Relaxed structures from a DFT study of B on C's site at the perfect 60° dislocation in C (Fd-3m)

They can include metastable forms and reference structures, such as a clean host or a free molecule. Learned potentials proposed many of the starting structures, and made any amorphous part.

The defect in the dipole's cell (BC575, charge +1, net moment 0.1 μB), relaxed in r2SCAN:
576
Lattice="12.0139 -12.4428 -0.6618 14.2418 12.4428 0.4701 0 0 10.0687" pbc="T T T"
C 15.69 -0.233 -0.069
C 17.056 0.335 -0.075
C 12.978 -10.643 0.026
C 14.507 -10.137 0.043
C 10.179 -2.403 0.028
C 14.498 -2.342 0.017
C 11.557 -1.851 -0.011
C 15.928 -1.793 0.02
C 10.144 -10.103 0.06
C 10.251 -8.56 0.099
C 14.615 -8.584 0.076
C 11.711 -8.051 0.081
C 16.134 -8.09 0.108
C 11.746 -6.506 0.091
C 16.152 -6.506 0.113
C 8.888 -6.009 0.146
C 13.198 -5.986 0.081
C 8.874 -4.507 0.13
C 13.165 -4.431 0.063
C 17.614 -4.367 0.135
C 10.271 -3.949 0.079
C 14.606 -3.902 0.062
C 7.423 -2.121 0.14
C 7.455 -6.492 0.219
C 17.644 -5.976 0.153
C 19.116 -3.788 0.183
C 19.051 -2.166 0.168
C 7.206 -0.682 0.196
C 6.019 -4.045 0.324
C 20.787 -1.665 0.329
C 4.586 -4.476 0.392
C 6.042 -2.589 0.358
C 25.496 -0.262 0.434
C 21.09 -0.115 0.41
C 22.658 0.318 0.446
C 3.33 -1.868 0.521
C 22.921 1.864 0.548
C 3.57 -0.316 0.631
C 0.758 0.253 0.637
C 5.082 0.117 0.694
C 20.236 2.572 0.703
C 20.251 4.032 0.735
C 21.681 4.466 0.669
C 5.439 1.658 0.754
C 18.811 6.48 0.838
C 7.203 2.148 0.905
C 18.882 2.072 0.865
C 7.141 3.772 0.884
C 8.644 4.352 0.931
C 17.398 4.481 0.917
C 8.615 5.964 0.914
C 17.381 5.99 0.907
C 10.336 1.779 1.043
C 11.764 2.331 1.043
C 16.09 2.386 1.026
C 11.655 3.89 1
C 15.997 3.933 0.975
C 13.097 4.42 0.997
C 13.064 5.976 0.982
C 10.107 6.495 0.954
C 14.516 6.495 0.971
C 14.55 8.041 0.983
C 10.124 8.081 0.962
C 11.643 8.576 0.993
C 16.01 8.55 0.965
C 11.749 10.129 1.028
C 16.113 10.093 1.007
C 13.279 10.634 1.044
C 9.235 -0.341 1.144
C 10.589 0.221 1.13
C 14.709 1.837 1.067
C 13.521 -0.266 1.177
C 17.858 -0.178 1.23
C 14.915 0.277 1.161
C 10.812 -10.628 1.296
C 12.301 -10.118 1.295
C 12.413 -8.57 1.329
C 13.9 -8.06 1.334
C 13.93 -6.503 1.342
C 11.001 -4.453 1.339
C 15.369 -4.415 1.34
C 12.418 -3.919 1.313
C 12.314 -2.363 1.266
C 16.733 -2.305 1.323
C 9.449 -1.92 1.282
C 13.721 -1.827 1.251
B 19.098 0.638 1.27
C 9.566 -8.032 1.379
C 9.597 -6.513 1.391
C 18.394 -6.507 1.438
C 11.028 -5.992 1.356
C 15.405 -5.986 1.357
C 8.168 -4.05 1.416
C 16.834 -3.868 1.364
C 8.131 -2.584 1.358
C 18.201 -1.702 1.352
C 6.735 -6.004 1.518
C 6.738 -4.529 1.532
C 19.876 -4.322 1.477
C 21.407 -3.822 1.549
C 21.485 -2.246 1.588
C 23.083 -1.774 1.631
C 3.892 -3.944 1.687
C 3.96 -2.426 1.738
C 5.364 -2.013 1.701
C 23.318 -0.231 1.687
C 24.84 0.267 1.704
C 20.554 0.533 1.737
C 22.293 2.423 1.85
C 7.131 -0.623 1.897
C 5.662 -0.498 1.934
C 1.418 -0.276 1.887
C 2.941 0.224 1.911
C 20.877 2.014 1.895
C 22.369 3.938 1.893
C 3.175 1.766 1.962
C 4.771 2.237 2.01
C 4.852 3.812 2.041
C 19.533 4.506 2.046
C 6.383 4.308 2.109
C 19.53 5.987 2.059
C 7.865 6.493 2.147
C 8.039 1.68 2.226
C 18.176 2.468 2.218
C 9.421 3.85 2.219
C 18.123 3.989 2.162
C 10.889 4.4 2.241
C 15.262 4.441 2.234
C 10.854 5.974 2.225
C 15.235 5.982 2.219
C 12.33 6.492 2.239
C 16.667 6.504 2.182
C 12.36 8.05 2.249
C 16.697 8.024 2.199
C 8.342 0.149 2.301
C 12.541 1.815 2.327
C 16.836 1.883 2.295
C 9.521 2.281 2.259
C 13.947 2.352 2.308
C 13.844 3.908 2.262
C 13.848 8.56 2.253
C 13.959 10.109 2.289
C 15.45 10.619 2.289
C 11.35 -0.29 2.422
C 12.741 0.253 2.406
C 12.978 -10.642 2.543
C 10.181 -2.404 2.549
C 14.498 -2.343 2.536
C 11.558 -1.852 2.51
C 15.929 -1.795 2.541
C 15.705 -0.239 2.465
C 17.094 0.332 2.453
C 10.152 -10.101 2.577
C 14.505 -10.136 2.56
C 10.255 -8.558 2.616
C 14.615 -8.584 2.593
C 11.713 -8.05 2.598
C 16.134 -8.089 2.625
C 11.747 -6.506 2.608
C 16.152 -6.506 2.631
C 13.198 -5.986 2.598
C 13.164 -4.432 2.581
C 10.272 -3.951 2.602
C 14.605 -3.903 2.58
C 7.386 -2.042 2.569
C 7.453 -6.496 2.74
C 8.889 -6.013 2.672
C 17.644 -5.976 2.671
C 8.875 -4.515 2.658
C 17.614 -4.368 2.653
C 19.117 -3.786 2.701
C 19.051 -2.162 2.683
C 6.022 -4.025 2.835
C 20.812 -1.666 2.844
C 4.588 -4.465 2.905
C 6.04 -2.551 2.86
C 21.151 -0.121 2.925
C 3.337 -1.869 3.044
C 25.502 -0.262 2.95
C 22.689 0.311 2.964
C 22.935 1.864 3.065
C 3.595 -0.322 3.164
C 5.182 0.118 3.232
C 0.756 0.253 3.154
C 20.23 2.553 3.241
C 21.678 4.46 3.19
C 5.472 1.659 3.277
C 20.243 4.023 3.261
C 7.199 2.141 3.422
C 7.143 3.772 3.404
C 8.644 4.352 3.448
C 17.39 4.501 3.425
C 8.616 5.963 3.431
C 17.377 6.002 3.416
C 18.811 6.49 3.352
C 18.884 2.028 3.517
C 16.082 2.391 3.537
C 11.653 3.889 3.517
C 15.992 3.939 3.486
C 13.096 4.42 3.514
C 13.063 5.976 3.499
C 10.108 6.494 3.471
C 14.516 6.496 3.487
C 14.551 8.041 3.5
C 10.126 8.078 3.479
C 11.646 8.574 3.51
C 16.011 8.55 3.482
C 11.755 10.127 3.545
C 16.115 10.094 3.527
C 10.542 0.22 3.635
C 10.325 1.776 3.557
C 14.703 1.84 3.58
C 11.759 2.328 3.56
C 13.282 10.633 3.56
C 9.147 -0.361 3.652
C 13.516 -0.265 3.688
C 14.905 0.277 3.673
C 10.816 -10.628 3.815
C 12.303 -10.118 3.814
C 12.414 -8.569 3.847
C 12.419 -3.92 3.831
C 12.314 -2.364 3.784
C 16.735 -2.296 3.841
C 9.429 -1.905 3.791
C 13.719 -1.827 3.768
C 17.915 -0.165 3.799
C 13.9 -8.059 3.852
C 9.569 -8.033 3.896
C 9.599 -6.518 3.909
C 13.931 -6.502 3.86
C 11.03 -5.993 3.874
C 15.406 -5.985 3.875
C 11.003 -4.454 3.856
C 15.37 -4.413 3.858
C 8.15 -4.011 3.918
C 16.837 -3.863 3.882
C 8.095 -2.499 3.859
C 18.217 -1.696 3.876
C 18.394 -6.506 3.956
C 6.735 -5.995 4.032
C 6.735 -4.518 4.044
C 19.878 -4.32 3.995
C 21.41 -3.824 4.066
C 21.496 -2.251 4.103
C 23.093 -1.776 4.149
C 3.899 -3.939 4.205
C 5.408 -2.004 4.226
C 23.339 -0.232 4.206
C 24.849 0.266 4.224
C 20.616 0.493 4.189
C 19.137 0.608 4.194
C 3.981 -2.419 4.26
C 1.415 -0.275 4.399
C 2.932 0.224 4.42
C 20.903 2.011 4.404
C 22.308 2.422 4.364
C 22.374 3.938 4.41
C 5.758 -0.531 4.513
C 3.174 1.767 4.473
C 4.772 2.241 4.523
C 4.852 3.814 4.556
C 6.383 4.31 4.626
C 19.525 4.525 4.558
C 19.529 5.999 4.573
C 18.132 2.575 4.718
C 9.419 3.846 4.737
C 18.095 4.043 4.667
C 10.853 5.972 4.743
C 15.234 5.984 4.737
C 7.866 6.494 4.664
C 16.667 6.508 4.7
C 16.7 8.028 4.717
C 8.038 1.658 4.755
C 12.538 1.816 4.842
C 16.812 1.91 4.804
C 9.519 2.273 4.777
C 13.945 2.354 4.824
C 13.842 3.909 4.779
C 10.889 4.399 4.758
C 15.26 4.444 4.751
C 12.33 6.491 4.756
C 12.361 8.049 4.767
C 13.848 8.56 4.771
C 13.959 10.108 4.807
C 15.447 10.619 4.806
C 11.347 -0.29 4.932
C 8.395 0.107 4.89
C 12.738 0.254 4.915
C 17.024 0.33 4.949
C 11.556 -1.851 5.023
C 15.668 -0.232 4.964
C 12.981 -10.643 5.062
C 10.152 -10.102 5.096
C 14.508 -10.137 5.078
C 10.255 -8.559 5.134
C 14.616 -8.584 5.111
C 11.713 -8.05 5.116
C 16.135 -8.089 5.143
C 11.747 -6.506 5.125
C 16.153 -6.506 5.148
C 13.198 -5.986 5.116
C 13.164 -4.432 5.098
C 10.271 -3.949 5.114
C 14.605 -3.901 5.097
C 10.179 -2.402 5.062
C 14.495 -2.343 5.053
C 15.922 -1.79 5.054
C 8.888 -6.008 5.18
C 17.645 -5.975 5.188
C 8.874 -4.507 5.165
C 17.616 -4.364 5.171
C 19.119 -3.784 5.219
C 19.054 -2.159 5.197
C 7.423 -2.12 5.174
C 7.206 -0.681 5.23
C 7.454 -6.489 5.253
C 4.585 -4.471 5.426
C 6.019 -4.043 5.358
C 6.042 -2.588 5.393
C 20.824 -1.666 5.355
C 21.185 -0.123 5.422
C 25.504 -0.262 5.472
C 22.696 0.31 5.48
C 3.33 -1.868 5.556
C 22.937 1.862 5.582
C 3.57 -0.316 5.666
C 5.081 0.117 5.729
C 0.761 0.252 5.675
C 20.223 2.586 5.731
C 21.679 4.469 5.702
C 5.439 1.658 5.789
C 20.245 4.042 5.766
C 19.052 0.677 5.898
C 7.204 2.148 5.939
C 18.839 2.12 5.931
C 7.141 3.772 5.918
C 17.385 4.509 5.95
C 8.616 5.963 5.948
C 17.373 6.006 5.941
C 18.808 6.488 5.871
C 11.655 3.891 6.034
C 15.988 3.944 6.007
C 8.644 4.352 5.965
C 13.096 4.422 6.032
C 13.063 5.976 6.017
C 10.108 6.494 5.989
C 14.515 6.497 6.005
C 14.55 8.041 6.018
C 10.127 8.078 5.997
C 11.646 8.574 6.029
C 16.009 8.551 5.999
C 16.112 10.094 6.042
C 10.335 1.779 6.077
C 14.699 1.843 6.1
C 11.762 2.332 6.078
C 16.075 2.398 6.055
C 11.755 10.126 6.065
C 13.283 10.633 6.081
C 9.235 -0.341 6.179
C 13.513 -0.264 6.211
C 17.86 -0.113 6.236
C 10.588 0.222 6.164
C 14.902 0.282 6.192
C 10.813 -10.628 6.333
C 12.302 -10.118 6.332
C 12.418 -3.919 6.348
C 12.313 -2.363 6.301
C 9.448 -1.919 6.317
C 13.718 -1.826 6.285
C 12.414 -8.569 6.364
C 13.901 -8.058 6.369
C 9.563 -8.034 6.411
C 9.596 -6.514 6.425
C 13.931 -6.501 6.377
C 11.028 -5.993 6.39
C 15.407 -5.983 6.392
C 11.001 -4.453 6.373
C 15.372 -4.409 6.375
C 16.84 -3.856 6.397
C 8.131 -2.583 6.393
C 16.739 -2.283 6.355
C 18.22 -1.666 6.378
C 18.395 -6.506 6.473
C 19.877 -4.321 6.511
C 8.169 -4.049 6.45
C 6.734 -6 6.552
C 6.739 -4.527 6.566
C 21.407 -3.823 6.584
C 21.487 -2.247 6.62
C 20.502 0.529 6.626
C 3.892 -3.942 6.723
C 5.364 -2.012 6.735
C 23.084 -1.775 6.67
C 23.323 -0.232 6.727
C 24.843 0.267 6.745
C 3.96 -2.426 6.774
C 7.131 -0.622 6.931
C 1.419 -0.276 6.924
C 2.942 0.224 6.947
C 20.86 2.005 6.899
C 22.285 2.414 6.87
C 22.365 3.935 6.923
C 5.662 -0.498 6.969
C 3.176 1.766 6.997
C 4.771 2.237 7.044
C 4.852 3.812 7.075
C 6.383 4.308 7.144
C 19.527 4.52 7.075
C 19.528 5.995 7.092
C 18.153 2.525 7.218
C 18.107 4.021 7.187
C 7.866 6.494 7.181
C 16.664 6.51 7.219
C 16.696 8.026 7.236
C 8.342 0.149 7.336
C 8.039 1.68 7.261
C 16.823 1.906 7.319
C 9.521 2.281 7.294
C 13.944 2.354 7.344
C 9.421 3.85 7.254
C 13.841 3.91 7.298
C 10.889 4.401 7.276
C 15.259 4.445 7.27
C 10.854 5.973 7.261
C 15.233 5.985 7.256
C 12.33 6.492 7.275
C 12.361 8.049 7.286
C 13.849 8.56 7.29
C 13.96 10.108 7.327
C 15.45 10.619 7.326
C 12.74 0.254 7.442
C 12.539 1.816 7.362
C 11.558 -1.852 7.545
C 11.349 -0.289 7.458
C 15.701 -0.226 7.483
C 17.079 0.358 7.454
C 12.977 -10.642 7.579
C 10.144 -10.102 7.609
C 14.505 -10.135 7.595
C 10.251 -8.56 7.649
C 14.615 -8.583 7.627
C 11.711 -8.051 7.632
C 11.746 -6.506 7.642
C 13.198 -5.986 7.632
C 13.165 -4.43 7.615
C 10.272 -3.951 7.636
C 14.607 -3.899 7.614
C 10.181 -2.404 7.584
C 14.5 -2.338 7.569
C 7.386 -2.042 7.604
C 15.932 -1.784 7.571
C 16.134 -8.088 7.659
C 16.153 -6.504 7.665
C 8.889 -6.013 7.706
C 17.645 -5.974 7.705
C 8.876 -4.515 7.692
C 17.616 -4.362 7.686
C 19.116 -3.783 7.732
C 19.061 -2.151 7.713
C 7.454 -6.495 7.772
C 4.588 -4.465 7.941
C 6.022 -4.025 7.87
C 6.04 -2.551 7.895
C 20.779 -1.665 7.868
C 21.065 -0.122 7.919
C 25.497 -0.262 7.989
C 22.654 0.318 7.986
C 3.338 -1.869 8.08
C 22.919 1.862 8.093
C 3.595 -0.322 8.199
C 0.755 0.253 8.191
C 20.23 2.566 8.244
C 21.677 4.462 8.219
C 5.182 0.118 8.266
C 5.473 1.659 8.311
C 20.245 4.03 8.283
C 18.877 2.056 8.433
C 7.143 3.772 8.438
C 18.812 6.49 8.388
C 7.199 2.141 8.457
C 15.993 3.941 8.524
C 8.644 4.352 8.483
C 17.39 4.503 8.462
C 8.616 5.963 8.466
C 13.063 5.975 8.535
C 17.377 6.004 8.455
C 10.107 6.495 8.506
C 14.516 6.495 8.524
C 14.551 8.041 8.537
C 10.124 8.081 8.515
C 16.011 8.55 8.519
C 11.643 8.575 8.546
C 10.325 1.776 8.593
C 14.705 1.842 8.616
C 11.759 2.328 8.595
C 16.082 2.394 8.572
C 11.653 3.889 8.553
C 13.096 4.42 8.55
C 11.75 10.128 8.583
C 16.115 10.093 8.564
C 13.279 10.633 8.598
C 9.147 -0.362 8.687
C 13.522 -0.263 8.724
C 10.543 0.22 8.67
C 14.912 0.281 8.706
C 10.806 -10.628 8.849
C 12.299 -10.118 8.848
C 12.316 -2.363 8.818
C 9.429 -1.906 8.825
C 13.721 -1.825 8.802
C 17.897 -0.137 8.786
C 19.088 0.661 8.805
C 12.412 -8.569 8.881
C 13.9 -8.059 8.886
C 9.565 -8.036 8.93
C 9.598 -6.519 8.942
C 13.931 -6.501 8.894
C 11.029 -5.994 8.908
C 15.407 -5.983 8.909
C 11.003 -4.454 8.89
C 15.372 -4.409 8.891
C 12.42 -3.919 8.865
C 16.84 -3.859 8.914
C 8.095 -2.499 8.894
C 16.74 -2.286 8.872
C 18.225 -1.683 8.904
C 18.394 -6.506 8.989
C 19.875 -4.32 9.028
C 8.149 -4.013 8.952
C 6.735 -5.998 9.066
C 6.735 -4.519 9.078
C 21.403 -3.82 9.1
C 21.476 -2.24 9.138
C 3.9 -3.941 9.241
C 23.073 -1.772 9.183
C 23.296 -0.23 9.239
C 20.512 0.53 9.23
C 3.981 -2.42 9.295
C 5.409 -2.005 9.261
C 24.832 0.269 9.257
C 1.415 -0.275 9.434
C 20.875 2.014 9.431
C 22.29 2.416 9.392
C 22.367 3.935 9.441
C 5.759 -0.532 9.547
C 2.932 0.224 9.454
C 3.174 1.767 9.508
C 4.772 2.241 9.557
C 4.852 3.814 9.59
C 19.531 4.515 9.591
C 19.53 5.992 9.608
C 18.15 2.53 9.736
C 18.109 4.017 9.694
C 6.383 4.31 9.66
C 7.865 6.494 9.698
C 16.669 6.502 9.737
C 8.038 1.657 9.789
C 16.827 1.898 9.837
C 9.519 2.273 9.812
C 9.419 3.846 9.771
C 13.845 3.908 9.815
C 10.888 4.398 9.793
C 15.264 4.441 9.788
C 10.853 5.973 9.777
C 15.236 5.982 9.773
C 12.33 6.491 9.791
C 12.359 8.049 9.802
C 16.701 8.025 9.754
C 13.847 8.56 9.806
C 13.957 10.109 9.842
C 15.446 10.619 9.841
C 8.395 0.106 9.924
C 12.541 1.815 9.878
C 13.949 2.352 9.86
C 11.349 -0.291 9.967
C 12.742 0.254 9.95
